First-principles data

| Compound | Space group | Functional | Theoretical density [g cm⁻³] | Cohesive energy per atom [eV atom⁻¹] |
|---|---|---|---|---|
| NaAlTe2 | I-42d, No. 122 | DFT (r2SCAN) | 3.74 | 3.14 |